DFT results

Task: estimate the r2SCAN+rVV10 result for AuRhTe4 (C2/m).
Answer: 5p-projected electron count per Te site in the occupied bands 4.1 and mean energy of the filled tellurium 5p states measured from the Fermi level -3.49 eV

Q: What does r2SCAN give for Sr3OsN3 (P63/m)?
A: The 5d-projected electron count per Os site in the occupied bands is 6.0, the normalized first moment of the occupied Os 5d projected density of states about the VBM is -4.62 eV, the 2p-projected electron count per N site in the occupied bands is 4.4 and the normalized first moment of the occupied N 2p projected density of states about the VBM is -4.22 eV.

Q: What does r2SCAN give for BaRh2Sn (Pmmn)?
A: The 5p-projected electron count per Sn site in the occupied bands is 2.8 and the mean energy of the filled tin 5p states measured from the Fermi level is -2.87 eV.

Q: What does r2SCAN give for VMn3Ru4 (Pmmm)?
A: The 3d-projected electron count per V site in the occupied bands is 3.8, the mean energy of the filled vanadium 3d states measured from the Fermi level is -2.77 eV, the 3d-projected electron count per Mn site in the occupied bands is 5.5, the mean energy of the filled manganese 3d states measured from the Fermi level is -2.82 eV, the 4d-projected electron count per Ru site in the occupied bands is 7.4 and the mean energy of the filled ruthenium 4d states measured from the Fermi level is -2.83 eV.

Q: What does r2SCAN+U give for LiFe(SeO4)Cl (P21/m)?
A: The 3d-projected electron count per Fe site in the occupied bands is 6.2, the normalized first moment of the occupied Fe 3d projected density of states about the VBM is -3.29 eV, the 4p-projected electron count per Se site in the occupied bands is 1.4, the normalized first moment of the occupied Se 4p projected density of states about the VBM is -7.16 eV, the 3p-projected electron count per Cl site in the occupied bands is 5.7 and the normalized first moment of the occupied Cl 3p projected density of states about the VBM is -2.69 eV.

Task: estimate the r2SCAN result for La3Cu2Al7 (R-3m).
Answer: 5d-projected electron count per La site in the occupied bands 2.4, mean energy of the filled lanthanum 5d states measured from the Fermi level -2.07 eV, 4f-projected electron count per La site in the occupied bands 0.2, mean energy of the filled lanthanum 4f states measured from the Fermi level -1.44 eV, 3d-projected electron count per Cu site in the occupied bands 9.7 and mean energy of the filled copper 3d states measured from the Fermi level -3.58 eV

Task: estimate the r2SCAN result for Sr2RuPdN (P4/mmm).
Answer: 4d-projected electron count per Ru site in the occupied bands 7.2, mean energy of the filled ruthenium 4d states measured from the Fermi level -1.83 eV, 4d-projected electron count per Pd site in the occupied bands 9.7, mean energy of the filled palladium 4d states measured from the Fermi level -2.05 eV, 2p-projected electron count per N site in the occupied bands 4.2 and mean energy of the filled nitrogen 2p states measured from the Fermi level -4.19 eV

Q: What does r2SCAN+rVV10 give for Sr3CaBr6Cl2 (C2/m)?
A: The 4p-projected electron count per Br site in the occupied bands is 5.8, the normalized first moment of the occupied Br 4p projected density of states about the VBM is -1.09 eV, the 3p-projected electron count per Cl site in the occupied bands is 5.8 and the normalized first moment of the occupied Cl 3p projected density of states about the VBM is -1.65 eV.

Task: estimate the r2SCAN result for InSnF5 (Immm).
Answer: 5s-projected electron count per In site in the occupied bands 0.4, normalized first moment of the occupied In 5s projected density of states about the VBM -6.67 eV, 5p-projected electron count per In site in the occupied bands 0.6, normalized first moment of the occupied In 5p projected density of states about the VBM -4.83 eV, 5s-projected electron count per Sn site in the occupied bands 1.9 and normalized first moment of the occupied Sn 5s projected density of states about the VBM -3.33 eV

Q: What does r2SCAN give for Ca2Rh5Ga2Si (P4/mbm)?
A: The 4d-projected electron count per Rh site in the occupied bands is 8.5, the mean energy of the filled rhodium 4d states measured from the Fermi level is -2.44 eV, the 4s-projected electron count per Ga site in the occupied bands is 1.2, the mean energy of the filled gallium 4s states measured from the Fermi level is -7.27 eV, the 4p-projected electron count per Ga site in the occupied bands is 2.3 and the mean energy of the filled gallium 4p states measured from the Fermi level is -3.35 eV.

Task: estimate the r2SCAN result for Zr6Rh7Ga16 (Fm-3m).
Answer: 4p-projected electron count per Ga site in the occupied bands 2.1 and mean energy of the filled gallium 4p states measured from the Fermi level -3.61 eV

Q: What does r2SCAN+rVV10 give for C18H19BrO2 (P21)?
A: The 4p-projected electron count per Br site in the occupied bands is 5.1 and the normalized first moment of the occupied Br 4p projected density of states about the VBM is -2.44 eV.

Q: What does r2SCAN+rVV10 give for C12H18Br6 (P-1)?
A: The 2p-projected electron count per C site in the occupied bands is 3.1, the 1s-projected electron count per H site in the occupied bands is 0.7, the normalized first moment of the occupied H 1s projected density of states about the VBM is -4.77 eV, the 4p-projected electron count per Br site in the occupied bands is 5.2 and the normalized first moment of the occupied Br 4p projected density of states about the VBM is -1.19 eV.

Q: What does r2SCAN give for Rh2AgZn3 (P4/mmm)?
A: The 4d-projected electron count per Rh site in the occupied bands is 8.8, the mean energy of the filled rhodium 4d states measured from the Fermi level is -2.16 eV, the 4d-projected electron count per Ag site in the occupied bands is 9.9, the mean energy of the filled silver 4d states measured from the Fermi level is -5.44 eV, the 3d-projected electron count per Zn site in the occupied bands is 10 and the mean energy of the filled zinc 3d states measured from the Fermi level is -7.19 eV.

Task: estimate the r2SCAN result for HoPdAs (Pnma).
Answer: 5d-projected electron count per Ho site in the occupied bands 2.1, 4d-projected electron count per Pd site in the occupied bands 9.3, mean energy of the filled palladium 4d states measured from the Fermi level -3.57 eV, 4s-projected electron count per As site in the occupied bands 1.5, mean energy of the filled arsenic 4s states measured from the Fermi level -12.01 eV and 4p-projected electron count per As site in the occupied bands 3.8

Q: What does r2SCAN give for HfZr2Se4 (C2/m)?
A: The 5d-projected electron count per Hf site in the occupied bands is 2.9, the 4d-projected electron count per Zr site in the occupied bands is 3.1, the mean energy of the filled zirconium 4d states measured from the Fermi level is -2.76 eV, the 4p-projected electron count per Se site in the occupied bands is 4.5 and the mean energy of the filled selenium 4p states measured from the Fermi level is -4.32 eV.

Q: What does r2SCAN give for La4Ga2Si5 (P2/m)?
A: The 5d-projected electron count per La site in the occupied bands is 2.2, the mean energy of the filled lanthanum 5d states measured from the Fermi level is -2.14 eV, the 4f-projected electron count per La site in the occupied bands is 0.1, the mean energy of the filled lanthanum 4f states measured from the Fermi level is -1.64 eV, the 4s-projected electron count per Ga site in the occupied bands is 1.0 and the mean energy of the filled gallium 4s states measured from the Fermi level is -7.07 eV.

Q: What does r2SCAN give for Au2AlSn (P21/m)?
A: The 5d-projected electron count per Au site in the occupied bands is 9.6, the mean energy of the filled gold 5d states measured from the Fermi level is -5.48 eV, the 3p-projected electron count per Al site in the occupied bands is 2.2, the mean energy of the filled aluminum 3p states measured from the Fermi level is -4.52 eV, the 5s-projected electron count per Sn site in the occupied bands is 1.7 and the mean energy of the filled tin 5s states measured from the Fermi level is -6.83 eV.

Q: What does r2SCAN give for ScZr3N (Pm-3m)?
A: The 3d-projected electron count per Sc site in the occupied bands is 1.7, the mean energy of the filled scandium 3d states measured from the Fermi level is -0.99 eV, the 4d-projected electron count per Zr site in the occupied bands is 3.0, the mean energy of the filled zirconium 4d states measured from the Fermi level is -1.65 eV, the 2p-projected electron count per N site in the occupied bands is 4.1 and the mean energy of the filled nitrogen 2p states measured from the Fermi level is -4.54 eV.

Q: What does r2SCAN give for Pd4AuSn (C2/m)?
A: The 4d-projected electron count per Pd site in the occupied bands is 9.4, the mean energy of the filled palladium 4d states measured from the Fermi level is -2.56 eV, the 5d-projected electron count per Au site in the occupied bands is 9.7, the mean energy of the filled gold 5d states measured from the Fermi level is -4.46 eV, the 5s-projected electron count per Sn site in the occupied bands is 1.4 and the mean energy of the filled tin 5s states measured from the Fermi level is -8.14 eV.

Task: estimate the r2SCAN+rVV10 result for C16H14O2 (P21212).
Answer: 2p-projected electron count per C site in the occupied bands 2.8, normalized first moment of the occupied C 2p projected density of states about the VBM -4.38 eV, 1s-projected electron count per H site in the occupied bands 0.7, normalized first moment of the occupied H 1s projected density of states about the VBM -5.18 eV, 2p-projected electron count per O site in the occupied bands 4.6 and normalized first moment of the occupied O 2p projected density of states about the VBM -2.94 eV

Task: estimate the r2SCAN result for La2MoO4(SeO3)2 (P-1).
Answer: 4p-projected electron count per Se site in the occupied bands 2.1, normalized first moment of the occupied Se 4p projected density of states about the VBM -4.75 eV, 2p-projected electron count per O site in the occupied bands 4.8 and normalized first moment of the occupied O 2p projected density of states about the VBM -2.52 eV

Q: What does r2SCAN give for Hf6RhTe2 (P-62m)?
A: The 5p-projected electron count per Te site in the occupied bands is 4.1 and the mean energy of the filled tellurium 5p states measured from the Fermi level is -5.55 eV.

Task: estimate the r2SCAN result for Hf4CuZn (P4/mmm).
Answer: 5d-projected electron count per Hf site in the occupied bands 3.2, mean energy of the filled hafnium 5d states measured from the Fermi level -1.89 eV, 3d-projected electron count per Cu site in the occupied bands 9.6, mean energy of the filled copper 3d states measured from the Fermi level -3.55 eV, 3d-projected electron count per Zn site in the occupied bands 9.9 and mean energy of the filled zinc 3d states measured from the Fermi level -7.49 eV

Q: What does r2SCAN+rVV10 give for Rb2CaEuP2 (P-4m2)?
A: The 4p-projected electron count per Rb site in the occupied bands is 6.0, the normalized first moment of the occupied Rb 4p projected density of states about the VBM is -13.33 eV, the 5d-projected electron count per Eu site in the occupied bands is 1.7, the 4f-projected electron count per Eu site in the occupied bands is 6.9, the normalized first moment of the occupied Eu 4f projected density of states about the VBM is -0.03 eV and the 3p-projected electron count per P site in the occupied bands is 4.5.

Q: What does r2SCAN+rVV10 give for Ba7SbS5 (Cmcm)?
A: The 5p-projected electron count per Ba site in the occupied bands is 6.0, the mean energy of the filled barium 5p states measured from the Fermi level is -14.25 eV, the 5s-projected electron count per Sb site in the occupied bands is 1.8, the mean energy of the filled antimony 5s states measured from the Fermi level is -8.51 eV, the 5p-projected electron count per Sb site in the occupied bands is 4.9 and the mean energy of the filled antimony 5p states measured from the Fermi level is -1.73 eV.

Q: What does r2SCAN give for Ti2Mo (C2/m)?
A: The 3d-projected electron count per Ti site in the occupied bands is 2.9, the mean energy of the filled titanium 3d states measured from the Fermi level is -1.35 eV, the 4d-projected electron count per Mo site in the occupied bands is 5.6 and the mean energy of the filled molybdenum 4d states measured from the Fermi level is -1.83 eV.

Task: estimate the r2SCAN result for CaNiAgGe (P4/nmm).
Answer: 3d-projected electron count per Ni site in the occupied bands 8.9, mean energy of the filled nickel 3d states measured from the Fermi level -2.23 eV, 4d-projected electron count per Ag site in the occupied bands 9.9, mean energy of the filled silver 4d states measured from the Fermi level -4.87 eV, 4s-projected electron count per Ge site in the occupied bands 1.6 and mean energy of the filled germanium 4s states measured from the Fermi level -8.96 eV

Q: What does r2SCAN give for ZrMnGa (Amm2)?
A: The 4p-projected electron count per Ga site in the occupied bands is 2.5 and the mean energy of the filled gallium 4p states measured from the Fermi level is -3.26 eV.

Q: What does r2SCAN give for BaPd2GaAl2 (Cmcm)?
A: The 5p-projected electron count per Ba site in the occupied bands is 5.9, the mean energy of the filled barium 5p states measured from the Fermi level is -13.75 eV, the 4d-projected electron count per Pd site in the occupied bands is 9.3, the mean energy of the filled palladium 4d states measured from the Fermi level is -3.72 eV, the 4s-projected electron count per Ga site in the occupied bands is 1.1 and the mean energy of the filled gallium 4s states measured from the Fermi level is -6.78 eV.

Task: estimate the r2SCAN+rVV10 result for C30H26MnN4O4S2 (P-1).
Answer: 2p-projected electron count per N site in the occupied bands 3.4, normalized first moment of the occupied N 2p projected density of states about the VBM -5.65 eV, 1s-projected electron count per H site in the occupied bands 0.6, normalized first moment of the occupied H 1s projected density of states about the VBM -6.97 eV, 3d-projected electron count per Mn site in the occupied bands 5.2 and normalized first moment of the occupied Mn 3d projected density of states about the VBM -2.08 eV

Task: estimate the r2SCAN+U result for YCu3Ni4O12 (Im-3).
Answer: 4d-projected electron count per Y site in the occupied bands 1.1, mean energy of the filled yttrium 4d states measured from the Fermi level -3.58 eV, 3d-projected electron count per Cu site in the occupied bands 9.1, mean energy of the filled copper 3d states measured from the Fermi level -4.25 eV, 3d-projected electron count per Ni site in the occupied bands 8.0 and mean energy of the filled nickel 3d states measured from the Fermi level -3.80 eV